DFT results

Q: What does AM05 give for TlYCdN2 (space group Pmm2)?
A: The theoretical band gap is 0.00 eV.